Calculated properties

When CoPdTe4 [P2/m] is calculated with DFT-LDA, the lowest zone-centre optic mode frequency (negative when imaginary) is 88.57 1/cm.
When ordered Ge0.75Si0.25 [R3m, #160] (under biaxial strain of +2.4% in the (11-20) plane, other dimensions fixed) is calculated with GGA-PBEsol, the lowest zone-centre optic mode frequency (negative when imaginary) is 69.16 1/cm.
When VN [P6_3/mmc, #194] (under biaxial strain of -3% in the (0001) plane, other dimensions fixed) is calculated with r²SCAN, the lowest zone-centre optic mode frequency (negative when imaginary) is 311.2 1/cm.
When KScO2 [R-3m] (+1.6% biaxial strain in the (0001) plane) is calculated with MACE-MPA-0 (machine-learned potential), the lowest zone-centre optic mode frequency (negative when imaginary) is 111.3 1/cm.
We ran rev-vdW-DF2 on h-BN [P63/mmc] (+0.75% uniaxial strain along [0001]) and found that its lowest zone-centre optic mode frequency (negative when imaginary) is 33.88 1/cm.
When ordered GaP0.6As0.2Sb0.2 [Cm, #8] is calculated with GFN1-xTB (tight binding), the lowest zone-centre optic mode frequency (negative when imaginary) is 28.48 1/cm.
We ran r²SCAN on 2H-SiC and found that its lowest zone-centre optic mode frequency (negative when imaginary) is 270.8 1/cm, its mean clamped-ion dielectric constant is 6.586, its mean long-wavelength refractive index is 2.566 and its refractive index difference ne − no is 0.066. As measured, it has an electronic permittivity of 6.84 (2H, along c) and a refractive index of 2.6686 (2H, at 500 nm). As measured, SiC (α (4H or 6H)) has a size of the birefringence of 0.043 (single crystal, at 589 nm).
When Sc2Ca2CAs2 [P-6m2, #187] (+1.2% uniaxial strain parallel to [0001]) is calculated with PET-MAD-S 1.6 (machine-learned potential), the lowest zone-centre optic mode frequency (negative when imaginary) is 71.27 1/cm.
We ran DFT-LDA on ordered CdS0.5Se0.5 [P4/mmm, #123] and found that its lowest zone-centre optic mode frequency (negative when imaginary) is 42.29 1/cm.
When Ru2ThGe2 [I4/mmm, #139] (+0.8% uniaxial strain parallel to [110]) is calculated with PET-OMat-S (machine-learned potential), the lowest zone-centre optic mode frequency (negative when imaginary) is 79.88 1/cm.
When Al3P2As [Imm2, #44] (-1% uniaxial strain parallel to [001]) is calculated with GGA-PBEsol, the lowest zone-centre optic mode frequency (negative when imaginary) is 105.7 1/cm and the mean clamped-ion dielectric constant is 8.726.
We ran PET-MAD-S 1.6 (machine-learned potential) on ZnTiBr6 [R-3] and found that its lowest zone-centre optic mode frequency (negative when imaginary) is -37.34 1/cm.